Calculated properties

PbZnS2 (R-3m), at 1.5 GPa
functional: PBEsol+D3(BJ)
remark: doubtful: the gap is so narrow that the bands may be crossed or inverted
calculated minimum vertical band gap: 0.875 eV

orthorhombic NbNa3Se2Te2 (Fmm2)
functional: GGA-PBEsol
calculated minimum vertical band gap: 0.696 eV

CrF6 (R-3)
functional: HSE
calculated minimum vertical band gap: 3.288 eV

monoclinic Bi6Sn3Te11Se (Cm)
functional: rev-vdW-DF2
calculated minimum vertical band gap: 0.385 eV